Relaxed structures from a DFT study of a vacancy of N next to interstitial H in BN (F-43m)

They can include metastable forms, forms that only their symmetry keeps from distorting, and reference structures, such as a clean host or a free molecule. Many lattices were held, and may come from another functional. Learned potentials proposed many of the starting structures, and made any amorphous part.

A supercell with the defect (108 B, 1 H and 107 N atoms, charge +2), relaxed in r2SCAN:
216
Lattice="0 10.8294 0 -10.8294 0 0 0 0 10.8294" pbc="T T T"
B 0 -0.001 -0.001
B -9.022 1.803 0.003
B -5.414 1.803 0.001
B -1.805 1.804 0.001
B -7.219 3.61 -0.001
B -3.613 3.612 0.004
B 0 3.61 0.006
B -9.024 5.415 0.001
B -5.415 5.417 -0.001
B -1.811 5.421 0.009
B -3.612 7.222 0.002
B -0.003 7.223 0.004
B -9.023 9.024 0
B -5.414 9.024 0
B -1.807 9.025 -0.001
B -7.217 10.827 0.003
N -9.927 0.903 0.902
N -6.319 0.904 0.903
N -2.708 0.902 0.9
N -8.123 2.708 0.902
N -4.512 2.708 0.903
N -0.902 2.707 0.903
N -9.926 4.511 0.903
N -6.317 4.512 0.9
N -2.706 4.511 0.906
N -8.122 6.317 0.9
N -4.512 6.317 0.903
N -0.902 6.316 0.906
N -9.927 8.122 0.903
N -6.318 8.123 0.902
N -2.707 8.121 0.903
N -8.123 9.929 0.903
N -4.513 9.927 0.902
N -0.903 9.927 0.9
B -9.025 0 1.803
B -7.22 1.805 1.803
B -3.613 1.801 1.801
B -0.001 1.802 1.797
B -9.022 3.611 1.797
B -5.41 3.613 1.801
B -1.803 3.609 1.805
B -10.828 5.413 1.805
B -7.212 5.421 1.796
B -3.608 5.416 1.806
B -9.021 7.223 1.801
B -5.412 7.222 1.802
B -1.806 7.218 1.806
B -7.218 9.026 1.804
B -3.612 9.022 1.802
B -0.003 9.02 1.801
B -5.416 10.828 1.804
B -1.811 10.822 1.796
N -8.127 0.908 2.714
N -4.515 0.902 2.707
N -0.906 0.898 2.704
N -9.926 2.707 2.707
N -6.317 2.709 2.707
N -2.705 2.705 2.71
N -8.118 4.515 2.704
N -4.508 4.511 2.709
N -0.895 4.505 2.717
N -9.924 6.315 2.71
N -6.315 6.319 2.706
N -2.703 6.313 2.711
N -8.122 8.124 2.707
N -4.512 8.121 2.708
N -0.902 8.118 2.709
N -9.928 9.926 2.707
N -6.32 9.929 2.709
N -2.709 9.924 2.706
B -7.22 0.001 3.61
B -9.031 1.811 3.596
B -5.414 1.804 3.609
B -1.83 1.783 3.584
B -10.82 3.6 3.599
B -7.191 3.628 3.583
B -3.609 3.609 3.611
B -9.002 5.44 3.584
B -5.405 5.421 3.604
B -1.802 5.412 3.613
B -10.828 7.219 3.611
B -7.212 7.229 3.603
B -3.608 7.218 3.608
B -9.024 9.024 3.609
B -5.415 9.025 3.607
B -1.811 9.015 3.604
B -3.618 10.822 3.603
B -0.018 10.801 3.583
N -9.931 0.911 4.522
N -6.322 0.907 4.515
N -2.711 0.898 4.509
N -8.131 2.712 4.522
N -4.512 2.707 4.513
N -0.884 2.701 4.531
N -9.92 4.494 4.53
N -6.312 4.516 4.509
N -2.698 4.505 4.52
N -8.118 6.321 4.509
N -4.508 6.316 4.513
N -0.895 6.308 4.52
N -9.926 8.121 4.513
N -6.317 8.124 4.512
N -2.706 8.118 4.513
N -8.127 9.932 4.515
N -4.514 9.927 4.512
N -0.906 9.922 4.509
B -0.146 1.647 5.269
B -8.864 3.758 5.266
B -5.415 -0.001 5.415
B -7.208 1.806 5.422
B -3.617 1.802 5.413
B -5.408 3.61 5.414
B -1.815 3.6 5.424
B -10.82 5.425 5.424
B -7.191 5.442 5.396
B -3.609 5.413 5.416
B -9.022 7.227 5.413
B -5.41 7.223 5.412
B -1.803 7.219 5.416
B -7.219 9.025 5.415
B -3.613 9.02 5.412
B 0 9.018 5.414
B -9.025 10.818 5.421
B -1.831 10.801 5.397
N -8.132 0.912 6.316
N -4.512 0.903 6.317
N -0.892 0.911 6.313
N -6.317 2.708 6.317
N -2.708 2.706 6.318
N -8.131 4.502 6.312
N -4.512 4.511 6.318
N -0.884 4.493 6.323
N -9.926 6.317 6.318
N -6.317 6.317 6.315
N -2.705 6.314 6.319
N -8.123 8.122 6.317
N -4.512 8.122 6.317
N -0.902 8.121 6.318
N -9.927 9.927 6.317
N -6.319 9.929 6.317
N -2.707 9.926 6.315
H -9.8 2.575 6.449
B -3.612 0 7.219
B -5.411 1.803 7.221
B -1.818 1.811 7.213
B -7.208 3.603 7.218
B -3.617 3.611 7.222
B -9.031 5.428 7.213
B -5.414 5.415 7.22
B -1.83 5.44 7.241
B -7.22 7.222 7.219
B -3.613 7.223 7.223
B -0.001 7.227 7.222
B -9.022 9.021 7.221
B -5.414 9.024 7.221
B -1.805 9.024 7.22
B -10.822 10.818 7.219
B -7.208 10.818 7.229
B -8.96 1.74 7.284
B -0.146 3.755 7.377
N -9.927 0.912 8.112
N -6.318 0.902 8.122
N -2.701 0.908 8.117
N -8.132 2.708 8.112
N -4.512 2.708 8.121
N -0.892 2.712 8.113
N -9.931 4.502 8.113
N -6.322 4.509 8.117
N -2.711 4.515 8.126
N -8.127 6.31 8.116
N -4.515 6.317 8.122
N -0.906 6.32 8.126
N -9.927 8.122 8.121
N -6.319 8.121 8.121
N -2.708 8.124 8.122
N -8.122 9.927 8.122
N -4.511 9.929 8.121
N -0.899 9.932 8.117
B -1.804 0.001 9.024
B -10.822 1.806 9.036
B -7.208 1.795 9.036
B -3.612 1.805 9.024
B -9.025 3.603 9.036
B -5.415 3.61 9.025
B -7.22 5.414 9.023
B -3.618 5.421 9.031
B -9.025 7.222 9.024
B -5.416 7.221 9.026
B -1.811 7.228 9.031
B -7.217 9.022 9.027
B -3.611 9.026 9.026
B 0 9.025 9.025
B -9.015 10.818 9.036
B -5.412 10.827 9.027
B -1.831 3.627 9.052
B -0.018 5.441 9.052
N -8.122 0.902 9.926
N -4.511 0.904 9.925
N -0.899 0.907 9.922
N -9.927 2.708 9.927
N -6.319 2.707 9.925
N -2.707 2.709 9.927
N -8.127 4.509 9.922
N -4.514 4.512 9.927
N -0.906 4.516 9.932
N -9.928 6.317 9.927
N -6.32 6.315 9.924
N -2.709 6.319 9.929
N -8.123 8.121 9.925
N -4.513 8.123 9.926
N -0.903 8.124 9.927
N -9.927 9.929 9.925
N -6.317 9.927 9.927
N -2.706 9.929 9.924
B -7.218 7.221 10.828
B -3.611 10.828 10.828
